As measured, CuI (zincblende, F-43m) has a band gap of 3.1 eV. We ran r²SCAN+D4 on CuI (P-3m1) and found that its theoretical band gap is 2.14 eV.
We ran r2SCAN meta-GGA on AuSiSb (R3m) and found that its ρ is 6.84 g/cc, its formation energy with respect to competing phases is 134 meV per atom and its cohesive energy per atom is 3.44 eV/atom.
We ran DD-r²SCANH with spin-orbit coupling on LiIrS2 (Fd-3m) and found that its theoretical band gap is 2.25 eV.
When CuNbS2 (Pnma) is calculated with r2SCAN meta-GGA, the net magnetic moment μ is 0.00 μB per atom.